Simulation summary

We ran spin-polarised G0W0 from HSE06 (with PBE+U's spin-orbit coupling added) on delafossite AgCrO2 (R-3m) (start: HSE06) and found that its HSE06+G0W0 band gap with spin-orbit coupling is 3.43 eV, its conduction-band-edge exchange splitting ΔEex (G₀W₀/HSE06 + SOC) is 0.00 eV and its HSE06+G0W0+SOC energy of the lowest empty d level relative to the conduction band minimum is 0.24 eV. We ran DFT (r2SCAN) on ordered MnSe0.5S0.5 (P-6m2) and found that its ΔEf is -1.0 eV atom⁻¹. We ran r2SCANh on ordered Mg0.25Cd0.75O2 (R-3) and found that its computed bandgap energy is 3.4 eV. We ran r2SCAN+rVV10 on ordered La2SnBr0.5Cl1.5 (P-3m1) and found that its volume per atom is 31 Å³ per atom.